First-principles data

## Sc4BiAsSe2 (#10), point defect P_{Se} (site 2 of 2), 1/8 substitution
HSE06 hybrid DFT results
ΔE_sub: -0.3 eV

## MgZr6Sn (#187), point defect Hf_{Zr} (site 1 of 2), 1/18 substitution
HSE06 hybrid DFT results
density of states N(E) averaged over approximately E_F ± 0.4 eV: 0.599 states/eV per atom

## Sc3NiAl3Si2, (10-10) slab, ~11 Å thick, indexed on the ordered crystal's axes
DFT-LDA results
density of states N(E) averaged over approximately E_F ± 0.2 eV: 0.377 states/eV per atom

## Co7NiSiGe3 (#6), point defect Ga_{Co} (site 5 of 7), 1/14 substitution
r2SCAN meta-GGA results
length of lattice vector a: 5.009 Å
cell length b: 3.850 Å
unit-cell edge length c: 7.158 Å
doped-site bond distance d_avg, averaged over the 13 nearest neighbours: 2.618 Å
relative change in mean atomic volume: 3.022 %

## Ni5InP (#123)
r2SCAN meta-GGA results
length of lattice vector a: 3.652 Å
unit-cell edge length c: 6.368 Å

## Ta2Mo3S10 (Cm), sheet, 2 layers
rVV10 results
E_vac − E_F: 6.0 eV

## epsilon-TiO, point defect Fe_{Ti} (6-fold site), 1/18 substitution
SOGGA11 results
remark: doubtful: the average over energy may be far from the value at the Fermi level itself, and can even change the other way
density of states N(E) averaged over approximately E_F ± 0.4 eV: 0.235 states/eV per atom

## PdPb2 (I4/mcm), (100) surface, 13.8 Å film
r2SCAN meta-GGA results
surface energy: 0.5 J m⁻²

## Rb10CuAuO4Te2 (I4/mmm)
SCAN results
remark: doubtful
hole effective mass m_h* harmonically averaged over directions: 3.495 mₑ

## HfZr12Al3 (#123), neutral point defect V_{Zr} (site 1 of 5), 32-atom simulation cell
r2SCAN+SOC results
density of states N(E) averaged over approximately E_F ± 0.4 eV: 1.004 states/eV per atom

## Au4Ag7 (#187), neutral point defect Au_{Ag} (11-fold site), 33-atom simulation cell
r2SCAN+SOC results
density of states N(E) averaged over approximately E_F ± 0.4 eV: 0.269 states/eV per atom

## RuPt2Al4 (#166)
HSE12s+SOC results
computed bandgap: 0.0 eV